Simulation summary

| crystal | space group | system | functional | remark | result |
|---|---|---|---|---|---|
| (11-20)-oriented WC-type molybdenum monophosphide surface | - | 8.1 Å film | rev-vdW-DF2 | - | electronic DOS in a window of about ±0.2 eV centered on the Fermi energy 0.966 states/eV per atom |
| TiNbGe4 | F222 | (110) surface, 6.5 Å film | r2SCAN meta-GGA | - | electronic DOS in a window of about ±0.2 eV centered on the Fermi energy 0.456 states/eV per atom |
| (010)-oriented orthorhombic TiTaO4 surface | Cmmm | 6.7 Å film | r²SCAN+rVV10 | - | electronic DOS in a window of about ±0.2 eV centered on the Fermi energy 0.212 states/eV per atom; near-E_F spin polarization 90.52 %; largest local magnetic moment (spin contribution) 0.801 μ_B |
| α-elemental tin | Fd-3m | - | revPBE | doubtful | electronic DOS in a window of about ±0.2 eV centered on the Fermi energy 0.074 states/eV per atom |
| rock-salt ZrC | Fm-3m | - | rVV10 | - | electronic DOS in a window of about ±0.2 eV centered on the Fermi energy 0.151 states/eV per atom; avg. Fermi velocity v_F 5.569 10⁵ m/s |
| cementite (Fe3C) | Pnma | (100) surface, 10.0 Å film | DFT (PBE) | - | electronic DOS in a window of about ±0.2 eV centered on the Fermi energy 0.856 states/eV per atom; near-E_F spin polarization -33.53 %; largest local magnetic moment (spin contribution) 2.559 μ_B |
| (11-20)-oriented trigonal TaNbCN surface | P3m1 | 9.0 Å film | DFT-LDA | - | electronic DOS in a window of about ±0.2 eV centered on the Fermi energy 0.593 states/eV per atom |
| (110)-oriented orthorhombic TiWGe2Si2 surface | F222 | 8.2 Å film | DFT (PBE) | - | electronic DOS in a window of about ±0.2 eV centered on the Fermi energy 0.578 states/eV per atom |
| (001)-oriented MoPt2-type VNi2 surface | - | 11.3 Å film | DFT (PBEsol) | - | electronic DOS in a window of about ±0.2 eV centered on the Fermi energy 1.203 states/eV per atom |
| Ni | Fm-3m | (111) surface, 10.2 Å film | DFT (PBE) | - | electronic DOS in a window of about ±0.2 eV centered on the Fermi energy 1.790 states/eV per atom; near-E_F spin polarization -80.83 %; largest local magnetic moment (spin contribution) 0.674 μ_B |
| (11-20)-oriented hexagonal AlZr surface | P-6m2 | 7.7 Å film | DFT (PBE) | - | electronic DOS in a window of about ±0.2 eV centered on the Fermi energy 0.797 states/eV per atom |
| (100)-oriented orthorhombic nickel monogermanide surface | - | 8.0 Å film | DFT (PBE) | - | electronic DOS in a window of about ±0.2 eV centered on the Fermi energy 0.541 states/eV per atom |